| formula | method | remark | result |
|---|---|---|---|
| I4/mmm Sr2ZnN2(001) on R-3m YOF(0001) | r2SCAN+rVV10 with HSE06 band edges | - | valence-band offset (Sr2ZnN2 minus YOF) 5.05 eV; conduction-band offset (Sr2ZnN2 minus YOF) 0.00708 eV |
| hexagonal PbI2(0001) [4H polytype]/rhombohedral RbSmO2(10-14) | r2SCAN+rVV10 with HSE06 band edges | 4f levels left out | valence-band offset (PbI2 minus RbSmO2) -1.21 eV; conduction-band offset (PbI2 minus RbSmO2) -3.90 eV |
| Ima2 Ca2Al2O5(110) on Fm-3m MgS(100) | r2SCAN+rVV10 with HSE06 band edges | - | valence-band offset (Ca2Al2O5 minus MgS) 0.717 eV; conduction-band offset (Ca2Al2O5 minus MgS) 2.17 eV |
| cubic Ar(111)/orthorhombic Y3TaO7(110) | r2SCAN+rVV10 with HSE06 band edges | - | valence-band offset (Ar minus Y3TaO7) -3.69 eV; conduction-band offset (Ar minus Y3TaO7) 1.66 eV |
| rhombohedral RbErS2(10-11)/cubic Si(100) | r2SCAN+rVV10 with HSE06 band edges | 4f levels left out | valence-band offset (RbErS2 minus Si) -1.73 eV; conduction-band offset (RbErS2 minus Si) 0.320 eV |
| orthorhombic Ca2Sn(101)/trigonal La2O2Se(01-11) | r2SCAN+rVV10 with HSE06 band edges | - | valence-band offset (Ca2Sn minus La2O2Se) 2.30 eV; conduction-band offset (Ca2Sn minus La2O2Se) -0.585 eV |
| F-43m CdSe(110) on P3221 SiO2(01-11) | r2SCAN+rVV10 with HSE06 band edges | - | valence-band offset (CdSe minus SiO2) 3.33 eV; conduction-band offset (CdSe minus SiO2) -3.14 eV |
| P-3m1 ZrSe2(0001) on Fd-3m Si(111), fit 2 | r2SCAN+rVV10 with HSE06 band edges | - | valence-band offset (ZrSe2 minus Si) 0.141 eV; conduction-band offset (ZrSe2 minus Si) -0.129 eV |
| Cmcm CaPtO3(110) on I-42d SiO2(110), fit 2 | r2SCAN+rVV10 with HSE06 band edges | - | valence-band offset (CaPtO3 minus SiO2) 2.16 eV; conduction-band offset (CaPtO3 minus SiO2) -2.55 eV |
| P63/mmc WSe2(0001) on P63/mmc LiNbO2(0001) | r2SCAN+rVV10 with HSE06 band edges | - | valence-band offset (WSe2 minus LiNbO2) -1.03 eV; conduction-band offset (WSe2 minus LiNbO2) -1.98 eV |
| tetragonal NiSi3P4(102)/rhombohedral Al2O3(01-12) | r2SCAN+rVV10 with HSE06 band edges | - | valence-band offset (NiSi3P4 minus Al2O3) 4.43 eV; conduction-band offset (NiSi3P4 minus Al2O3) -2.85 eV |
| rhombohedral KLuS2(10-14)/cubic CuBr(110) | r2SCAN+rVV10 with HSE06 band edges | - | valence-band offset (KLuS2 minus CuBr) -0.601 eV; conduction-band offset (KLuS2 minus CuBr) 0.494 eV |
| F-43m ZnS(110) on R-3m SrUO4(11-20) | r2SCAN+rVV10 with HSE06 band edges | - | valence-band offset (ZnS minus SrUO4) 1.88 eV; conduction-band offset (ZnS minus SrUO4) 1.92 eV |
| β-BeO2H2(011)/cubic LiBr(100) | r2SCAN+rVV10 with HSE06 band edges | - | valence-band offset (BeO2H2 minus LiBr) -1.57 eV; conduction-band offset (BeO2H2 minus LiBr) -0.105 eV |
| R3m InSe(0001) on I4/mmm K2MgH4(001) | r2SCAN+rVV10 with HSE06 band edges | - | valence-band offset (InSe minus K2MgH4) -0.930 eV; conduction-band offset (InSe minus K2MgH4) -4.41 eV |
| tetragonal Ba2HfS4(001)/cubic SrS(100) | r2SCAN+rVV10 with HSE06 band edges | - | valence-band offset (Ba2HfS4 minus SrS) 0.521 eV; conduction-band offset (Ba2HfS4 minus SrS) -1.27 eV |
| palmierite-type Ba3V2O8(01-12)/cubic CdTe(110) | r2SCAN+rVV10 with HSE06 band edges | - | valence-band offset (Ba3V2O8 minus CdTe) -2.24 eV; conduction-band offset (Ba3V2O8 minus CdTe) 1.81 eV |
| cubic Ge(110)/cubic ZnGa2O4(110), lattice match 2 | r2SCAN+rVV10 with HSE06 band edges | - | valence-band offset (Ge minus ZnGa2O4) 3.65 eV; conduction-band offset (Ge minus ZnGa2O4) -0.0944 eV |
| rhombohedral GaF3(10-14)/cubic BaSe(100) | r2SCAN+rVV10 with HSE06 band edges | - | valence-band offset (GaF3 minus BaSe) -5.22 eV; conduction-band offset (GaF3 minus BaSe) -0.127 eV |
| P3221 SiO2(01-11) on F-43m Li2AgSb(110) | r2SCAN+rVV10 with HSE06 band edges | - | valence-band offset (SiO2 minus Li2AgSb) -5.40 eV; conduction-band offset (SiO2 minus Li2AgSb) 1.80 eV |
| cubic Ba2MgWO6(110)/tetragonal CuInS2(110) | r2SCAN+rVV10 with HSE06 band edges | - | valence-band offset (Ba2MgWO6 minus CuInS2) -2.28 eV; conduction-band offset (Ba2MgWO6 minus CuInS2) 0.821 eV |
| Pnma BaH2(100) on P31c Ge3N4(10-10) | r2SCAN+rVV10 with HSE06 band edges | - | valence-band offset (BaH2 minus Ge3N4) -0.0642 eV; conduction-band offset (BaH2 minus Ge3N4) -0.00384 eV |
| cubic KMnF3(100)/tetragonal AcOCl(001) | r2SCAN+rVV10 with HSE06 band edges | - | valence-band offset (KMnF3 minus AcOCl) 0.269 eV; conduction-band offset (KMnF3 minus AcOCl) -0.345 eV |
| P4/nmm LaCuOS(102) on F-43m SiGe(110) | r2SCAN+rVV10 with HSE06 band edges | - | valence-band offset (LaCuOS minus SiGe) -0.774 eV; conduction-band offset (LaCuOS minus SiGe) 1.07 eV |
| orthorhombic Ag2SO4(011)/tetragonal CuInSe2(110) | r2SCAN+rVV10 with HSE06 band edges | - | valence-band offset (Ag2SO4 minus CuInSe2) -1.47 eV; conduction-band offset (Ag2SO4 minus CuInSe2) 0.952 eV |
| orthorhombic Ag3PSe4(110)/monoclinic As2S3(010) | r2SCAN+rVV10 with HSE06 band edges | - | valence-band offset (Ag3PSe4 minus As2S3) 0.906 eV; conduction-band offset (Ag3PSe4 minus As2S3) -0.471 eV |
| PbFCl-type NdSF(001)/hexagonal MoSe2(0001) | r2SCAN+rVV10 with HSE06 band edges | 4f levels left out | valence-band offset (NdSF minus MoSe2) -1.48 eV; conduction-band offset (NdSF minus MoSe2) -0.830 eV |
| F-43m BeTe(110) on Ia-3 Sc2O3(110) | r2SCAN+rVV10 with HSE06 band edges | - | valence-band offset (BeTe minus Sc2O3) 2.94 eV; conduction-band offset (BeTe minus Sc2O3) -0.359 eV |
| rock-salt KI(110)/tetragonal CuInS2(110), lattice match 2 | r2SCAN+rVV10 with HSE06 band edges | - | valence-band offset (KI minus CuInS2) -1.28 eV; conduction-band offset (KI minus CuInS2) 2.24 eV |
| cubic ScPdSb(110)/spinel ZnRh2O4(110) | r2SCAN+rVV10 with HSE06 band edges | - | valence-band offset (ScPdSb minus ZnRh2O4) 1.91 eV; conduction-band offset (ScPdSb minus ZnRh2O4) -0.626 eV |
| tetragonal PbClF(001)/hexagonal Na3P(0001) | r2SCAN+rVV10 with HSE06 band edges | - | valence-band offset (PbClF minus Na3P) -4.06 eV; conduction-band offset (PbClF minus Na3P) -0.926 eV |
| cubic GaSb(110)/spinel MgSc2S4(110) | r2SCAN+rVV10 with HSE06 band edges | - | valence-band offset (GaSb minus MgSc2S4) 1.74 eV; conduction-band offset (GaSb minus MgSc2S4) -0.251 eV |